SrMnGe (P4/nmm) (-2% uniaxial strain along [001]) was studied in DFT-PBEsol (remark: without LO-TO splitting), where its maximum zone-center phonon frequency (no LO-TO splitting) equals 279 1/cm.
B2NP (Pmc21) (+1.2% biaxial strain in the (001) plane) was studied in DFT-PBEsol, where its lowest optical phonon frequency at Γ (imaginary shown as negative) equals 242.4 1/cm, its lattice thermal conductivity at room temperature, averaged over x, y and z equals 109.0 W/(m·K) and its orientation-averaged phonon thermal conductivity at room temperature for isotopically pure material equals 116.3 W/(m·K).
HfCuSi2 (P4/nmm) (-2.4% biaxial strain in the (001) plane) was studied in DFT-HSE06, where its computed bandgap equals 0.0 eV.
HfZrTi2P2 (I4mm) was studied in PET-OMat-S (machine-learned potential) (remark: without LO-TO splitting), where its maximum zone-center phonon frequency (no LO-TO splitting) equals 373 1/cm.
Within PBEsol+SOC, Cd3Pt6CoNi2 (C2/m) is found to have a computed bandgap of 0.0 eV.
CsRbNa2Se2 (P4mm) was studied in DFT (LDA) (remark: doubtful: it includes the strain energy of another functional's geometry), where its formation energy from the elements equals -1.1 eV per atom.
Within DFT-PBEsol, AlB3P2Sb2 (Cmm2) (at 6 GPa) (remark: without LO-TO splitting) is found to have a maximum zone-center phonon frequency (no LO-TO splitting) of 656 1/cm.
V4NbC4 (I4/m) was studied in PET-OMAD-S (machine-learned potential), where its G_VRH equals 158.1 GPa, its Hill Young's modulus E_H equals 391.9 GPa, its C11 equals 489.8 GPa, its C12 equals 120.4 GPa, its C13 equals 118.2 GPa and its C33 equals 565.3 GPa.